Formula; System; Method; Remark; Adatom binding energy Eb, free-atom reference (positive = bound) [eV]
single Mo adatom on α-cristobalite SiO2(101) with 4.9 F per nm²; unreacted with the surface; rev-vdW-DF2; "the same calculation in r2SCAN+rVV10 missed its lab check; rests on an intact structure that is metastable against reacting with the surface"; 0.20
single Au adatom on monolayer h-BN; unreacted with the surface; rev-vdW-DF2; the same calculation in r2SCAN+rVV10 missed its lab check; 0.38
one ruthenium atom adsorbed on a 1T-phase SnS₂ monolayer; unreacted with the surface; rev-vdW-DF2; the same calculation in r2SCAN+rVV10 missed its lab check; 5.66
a single Ru adatom on TiN(111), with a full layer of O in the places of the next N; unreacted with the surface; PBEsol; "the same calculation in r2SCAN+rVV10 missed its lab check; an idealized termination"; 3.71
lone Ru atom adsorbed on F-covered Si(100)-2×1 (two F per dimer, one on each Si atom); any adsorbate–surface reaction included; HSE06+D3(BJ)//r2SCAN+rVV10; "the same calculation in r2SCAN+rVV10 missed its lab check; an atom lies within the surface; it reacts with the surface, and a lower structure may well be missing"; 4.37
individual In atom on the (110) surface of Mo; unreacted with the surface; RPBE; the same calculation in r2SCAN+rVV10 missed its lab check; 2.57
a single Bi adatom on monolayer MoS2; unreacted with the surface; PBEsol; the same calculation in r2SCAN+rVV10 missed its lab check; 0.33
isolated Ag atom on a single WS₂ layer; unreacted with the surface; r2SCAN+rVV10; this method missed its lab check; 0.70
one cobalt atom adsorbed on the bare (001) face of β-phase Mo₂N; unreacted with the surface; PBEsol; the same calculation in r2SCAN+rVV10 missed its lab check; 4.71
single Al atom adsorbed on Ru(0001) with a monolayer of H in the fcc hollow sites; unreacted with the surface; PBEsol; the same calculation in r2SCAN+rVV10 missed its lab check; 3.10
single Ta adatom on bare θ-TaN(0001), ending in Ta; unreacted with the surface; RPBE; the same calculation in r2SCAN+rVV10 missed its lab check; 6.18
a single Cu adatom on Ta(110); unreacted with the surface; PBEsol; the same calculation in r2SCAN+rVV10 missed its lab check; 3.99
individual Re atom on the (110) surface of W; unreacted with the surface; r2SCAN+rVV10; this method missed its lab check; 6.95
single Au atom adsorbed on clean MgO(100); unreacted with the surface; HSE06+D3(BJ)//r2SCAN+rVV10; the same calculation in r2SCAN+rVV10 missed its lab check; 1.16
individual titanium atom on a bare (0001)-oriented alpha-Al₂O₃ substrate; unreacted with the surface; rev-vdW-DF2; the same calculation in r2SCAN+rVV10 missed its lab check; 3.48
single Ag atom adsorbed on clean TaC(100); unreacted with the surface; RPBE; the same calculation in r2SCAN+rVV10 missed its lab check; 1.16
single Cu adatom on β-Si3N4(0001) with 6.0 Si-H and 6.0 NH per nm²; unreacted with the surface; rev-vdW-DF2; the same calculation in r2SCAN+rVV10 missed its lab check; 0.59
single Zn atom adsorbed on clean AlN(101̄0); unreacted with the surface; r2SCAN+rVV10; this method missed its lab check; 1.08
one tantalum atom adsorbed on a 1T-phase PtSe₂ monolayer; any adsorbate–surface reaction included; HSE06+D3(BJ)//r2SCAN+rVV10; "the same calculation in r2SCAN+rVV10 missed its lab check; an atom lies within the surface; it reacts with the surface, and a lower structure may well be missing"; 7.37
a single Rh adatom on Pt(111); unreacted with the surface; PBEsol; the same calculation in r2SCAN+rVV10 missed its lab check; 4.80
a single Ta adatom on Cu(111); unreacted with the surface; PBEsol; the same calculation in r2SCAN+rVV10 missed its lab check; 4.58
a single Mo adatom on Co(0001); unreacted with the surface; r2SCAN+rVV10; this method missed its lab check; 3.39
single Mo atom adsorbed on clean RuAl(110); unreacted with the surface; PBEsol; the same calculation in r2SCAN+rVV10 missed its lab check; 5.69
single Cu adatom on Si0.5Ge0.5(100)-(2×1), with one H on each dimer atom; unreacted with the surface; PBEsol; "the same calculation in r2SCAN+rVV10 missed its lab check; an atom lies within the surface"; 2.40